Simulation summary

[PBEsol] CrWPt10 (I4/mmm): energy of mixing from CrPt5 and WPt5 in the P4/mmm structure = -10.71 meV/atom, Poisson's ratio (Hill average) = 0.344, longitudinal speed of sound in a polycrystal = 4.521 km/s, transverse speed of sound in a polycrystal = 2.205 km/s, elastic Debye temperature = 300.7 K